Computed values

crystal & system & theory & remark & transition level above valence band of Si (+1/-1) [eV] \\
\hline
H interstitial near the SiO$_{2}$–Si(110) interface & site in a-SiO$_{2}$ at 1.3 Å from interface no. 1, coordinated by 2 Si in the +1 state and by 1 Si in the -1 state & TASK & one site in one model; its rebonding leaves an atom further out short of a bond; its depth differs with its charge; the same calculation in HSE06 missed its lab check & 0.52 \\